optB88-vdW//rev-vdW-DF2 predicts that the reaction Al(N(CH3)2)* → Al* + N(CH3)2* on Al/Rh-terminated RhAl(110) precovered with 4.0 Cl per nm² (in-plane cell area 1.01 nm²) (remark: the same calculation in rev-vdW-DF2 missed its lab check on clean surfaces' barriers; the barrier may be too high, as the path starts above the reactants' lowest state; the layer rearranges into a higher form than its reference, and a lower one may exist) has an ETS − EIS, with the adsorbed reactant as initial state of 1.61 eV and a change in transition-state energy from the clean surface, with both energies relative to the gas of 0.39 eV. r2SCAN+rVV10//rev-vdW-DF2 gives Al(CH3)2ClI* → Al(CH3)2I* + Cl* on the Al-terminated D0₂₃ ZrAl3(110) surface (remark: the same calculation in rev-vdW-DF2 missed its lab check) an ETS − EIS, with the adsorbed reactant as initial state of 0.62 eV. rev-vdW-DF2 gives the transfer of one hydrogen atom from H2O* to the surface, leaving OH*, on Ir(211) initially covered with 1.6 EtCp groups/nm² (in-plane cell area 1.82 nm²) (remark: this method missed its lab check on clean surfaces' barriers) an ETS − EIS, with the adsorbed reactant as initial state of 0.51 eV and a reverse activation barrier from the separately adsorbed products of 1.25 eV. optB88-vdW//rev-vdW-DF2 gives the reaction MoCp2Cl2* → MoCp2Cl* + Cl* on Mo(110) precovered with 1.7 (Cp) per nm² (in-plane cell area 1.75 nm²) (remark: the same calculation in rev-vdW-DF2 missed its lab check on clean surfaces' barriers; an adsorbed state may be short-lived; the path may rise further; only an estimate, as no saddle converged; further bonds break past the saddle) an ETS − EIS, with the adsorbed reactant as initial state of 0.44 eV. optB88-vdW//rev-vdW-DF2 gives the reaction Ni(dmap)2* → Ni(CH3N(CH3)CH2C(CH3)O)(dmap)* + H* on Al/Ni-terminated NiAl(110) precovered with 12.2 Al per nm² (1.64 nm² cell, dmap: 1-dimethylamino-2-propoxide) (remark: the same calculation in rev-vdW-DF2 missed its lab check on clean surfaces' barriers; only an estimate, as no saddle converged; further bonds break past the saddle) an ETS − EIS, with the adsorbed reactant as initial state of 1.50 eV and a transition-state level on the energy profile, with the gas-phase reactant as zero of -1.07 eV. optB88-vdW//rev-vdW-DF2 predicts that the reaction Sc(CH3NCH2)(N(CH3)2)2* → Sc(N(CH3)2)2* + CH3NCH2* on Sc/Si-terminated ScSi(010) (axes c < a < b) (remark: the same calculation in rev-vdW-DF2 missed its lab check; further bonds break past the saddle) has an ETS − EIS, with the adsorbed reactant as initial state of 1.86 eV. RPBE//rev-vdW-DF2 gives TaBr* dissociation to Ta* + Br* on Al-precovered (6.5 nm⁻²) Al-terminated Al3Ta(110) (in-plane cell area 1.4 nm²) (remark: the barrier may be too high, as the path starts above the reactants' lowest state; the surface itself rearranges) an ETS − EIS, with the adsorbed reactant as initial state of 1.07 eV and a change in transition-state energy from the clean surface, with both energies relative to the gas of -0.27 eV. optB88-vdW//rev-vdW-DF2 gives the elementary step RuH(PF3)4* → RuH(PF3)3* + PF3* on RuAl(110) with mixed Al/Ru termination (remark: the same calculation in rev-vdW-DF2 missed its lab check; a lower path, on which other bonds change too, may exist) an ETS − EIS, with the adsorbed reactant as initial state of 0.37 eV. RPBE//rev-vdW-DF2 predicts that the SiBrN(CH3)2* → N(CH3)2* + SiBr* step on the Si-terminated ZrSi2(021) slab (bulk axes ordered c < a < b) has an ETS − EIS, with the adsorbed reactant as initial state of 0.58 eV. optB88-vdW//rev-vdW-DF2 gives CH3OH* → CH3* + OH* on C2H5-precovered Ru(0001) (5.9 C2H5/nm²) (in-plane cell area 1.02 nm²) (remark: the same calculation in rev-vdW-DF2 missed its lab check on clean surfaces' barriers; the program warned about an electronic state; a lower path, on which other bonds change too, may exist) an ETS − EIS, with the adsorbed reactant as initial state of 2.14 eV, a reverse activation barrier from the separately adsorbed products of 2.28 eV and a transition-state level on the energy profile, with the gas-phase reactant as zero of 1.75 eV. rev-vdW-DF2 predicts that the reaction SiH3N(CH3)2* → N(CH3)2* + SiH3* on Si-terminated CoSi2(111) precovered with 3.4 (EtCp) per nm² (in-plane cell area 1.49 nm²) (remark: this method missed its lab check on clean surfaces' barriers; the layer has a lower arrangement that the search missed) has an ETS − EIS, with the adsorbed reactant as initial state of 1.51 eV and a transition-state level on the energy profile, with the gas-phase reactant as zero of 1.12 eV. RPBE//rev-vdW-DF2 gives CHCCHCHO* dissociation to CHCHCCH* + O* at the (100) surface of rhodium an ETS − EIS, with the adsorbed reactant as initial state of 1.10 eV. optB88-vdW//rev-vdW-DF2 gives the reaction MoH2(cyclo[CCHCHCHCH])(Cp)* → MoH2(Cp)* + cyclo[CCHCHCHCH]* on Mo/N-terminated β-Mo2N(001) (remark: the same calculation in rev-vdW-DF2 missed its lab check; an adsorbate's ring lies on the surface, and has nearly left its metal) an ETS − EIS, with the adsorbed reactant as initial state of 0.16 eV. r2SCAN+rVV10//rev-vdW-DF2 gives the reaction (EtCp)* → cyclo[C(CHCH3)CHCHCHCH]* + H* on Ni/Si-terminated NiSi(010) (axes b < a < c) (remark: the same calculation in rev-vdW-DF2 missed its lab check) an ETS − EIS, with the adsorbed reactant as initial state of 0.74 eV. r2SCAN+rVV10//rev-vdW-DF2 predicts that the dissociation Si3H8* → SiH3SiH2SiH2* + H* on the mixed Ru/Si-terminated RuSi(110) surface (CsCl structure) precovered with 2.1 tmm per nm² (0.97 nm² cell, tmm: trimethylenemethane) (remark: the same calculation in rev-vdW-DF2 missed its lab check on clean surfaces' barriers; an adsorbate has partly split; it may split as it lands) has an ETS − EIS, with the adsorbed reactant as initial state of 1.22 eV. RPBE//rev-vdW-DF2 gives SiBr2CH3* → CH3* + SiBr2* on HfSi(210) (Si-term., b < c < a) an ETS − EIS, with the adsorbed reactant as initial state of 1.36 eV. rev-vdW-DF2 gives the reaction HF* → F* + H* on Al/Ir-terminated IrAl(110) precovered with 11.7 F per nm² (1.02 nm² cell) (remark: this method missed its lab check on clean surfaces' barriers; the surface itself rearranges; the layer rearranges into a lower form than its reference; the layer has a lower arrangement that the search missed; counts from the reactant's rearranged layer; the top may be too high, as its layer is in a higher form than the reactant's; may include a further rebuilding of the surface) an ETS − EIS, with the adsorbed reactant as initial state of 0.64 eV. RPBE//rev-vdW-DF2 predicts that the conversion of Ta(CH3O)2(NH2)* to Ta(CH3OH)(CH3O)(NH)* on N-terminated ε-TaN(10-11) has an ETS − EIS, with the adsorbed reactant as initial state of 1.53 eV. RPBE//rev-vdW-DF2 predicts that SiH3CH3* → CH3* + SiH3* on the Co/Si-terminated CoSi(100) surface with 20.5 preadsorbed Co atoms/nm² (in-plane cell area 1.17 nm²) (remark: a pose with a barely broken bond is lower; an adsorbed state may be short-lived; it may split as it lands; the path may rise further; only an estimate, as no saddle converged; further bonds break past the saddle) has an ETS − EIS, with the adsorbed reactant as initial state of 0.35 eV. RPBE//rev-vdW-DF2 predicts that iPr-amd ligand loss from adsorbed Al(iPr-amd)(CH3), giving Al(CH3)* + iPr-amd* on Al-terminated Ni2Al3(10-11) (iPr-amd: N,N'-diisopropylacetamidinate) (remark: DFT didn't follow the whole path) has an ETS − EIS, with the adsorbed reactant as initial state of 1.38 eV. rev-vdW-DF2 predicts that the reaction Cu(dmap)2* → Cu(dmap)* + dmap* on Al-terminated θ-CuAl2(001) precovered with 2.7 CH3CH(CH2)CH3 per nm² (1.83 nm² cell, dmap: 1-dimethylamino-2-propoxide) (remark: this method missed its lab check on clean surfaces' barriers; the surface itself rearranges; the layer rearranges into a higher form than its reference, and a lower one may exist; the search may have missed a lower arrangement of the layer) has an ETS − EIS, with the adsorbed reactant as initial state of 0.05 eV. r2SCAN+rVV10//rev-vdW-DF2 gives dissociation of adsorbed SiHF3 into SiHF2* and F* on Si-terminated Mo5Si3(110) (remark: the same calculation in rev-vdW-DF2 missed its lab check) an ETS − EIS, with the adsorbed reactant as initial state of 0.92 eV and a transition-state level on the energy profile, with the gas-phase reactant as zero of 0.65 eV. rev-vdW-DF2 gives cyclo[CH2CH2CH2CH2CH2CH2CH2CH2]* + * → cyclo[CH2CH2CH2CH2CH2CH2CH2CH]* + H* on Al/Cu-terminated CuAl(001) of the η2 phase, Miller indices referred to axes with b < c < a (remark: this method missed its lab check) an ETS − EIS, with the adsorbed reactant as initial state of 1.43 eV and a transition-state level on the energy profile, with the gas-phase reactant as zero of 0.85 eV. r2SCAN+rVV10//rev-vdW-DF2 predicts that the reaction Ti(CH3)2Cp2* → Ti(CH2)(CH3)Cp2* + H* on Si-terminated C54-TiSi2(111) precovered with 8.8 Si per nm² (1.82 nm² cell) (remark: the same calculation in rev-vdW-DF2 missed its lab check on clean surfaces' barriers; a pose with a barely broken bond is lower; an adsorbed state may be short-lived; the search may have missed a lower arrangement of the layer; only an estimate, as no saddle converged) has an ETS − EIS, with the adsorbed reactant as initial state of 0.44 eV.